Calculated properties

Formula	Symmetry	Case	Method	Remark	A_iso(¹⁷⁷Hf) [MHz]	Dipolar ¹⁷⁷Hf hyperfine coupling constant T (A∥ = a_iso + 2T) [MHz]
ferroelectric orthorhombic hafnium oxide	-	Sr–F defect pair (SrHf–FO), charge 0, spin 1/2, on the O site with 3 Hf at a mean 2.10 Å, about C1 symmetry, nucleus: Hf with 7 O at 2.02 to 2.27 Å, 2.08 Å from the atom with the most spin	r2SCAN on HSE06 geometries	this charge is never the stable one; the electron may be partly the host's own; the isotropic part lacks core polarization	-23.0	-0.76
HZO	Pc, #7	substitutional S on the O site (SO), polar orthorhombic phase, Hf and Zr in alternate (001) planes, charge +1, spin 1/2, on the O site with 2 Hf and 1 Zr at a mean 2.11 Å, about C1 symmetry, nucleus: Hf with 6 O at 2.03 to 2.25 Å and 1 S at 2.37 Å, 2.37 Å from the atom with the most spin	PBEsol on HSE06 geometries	this charge is never the stable one; the isotropic part lacks core polarization	-10.8	-0.52
HfSiO4	I41/amd	B on Si's site next to P on Si's site, charge +1, spin 1/2, about Cs symmetry, nucleus: Hf with 8 O at 2.09 to 2.36 Å, 2.36 Å from the atom with the most spin	PBEsol on HSE06 geometries	the isotropic part lacks core polarization	-9.34	-0.40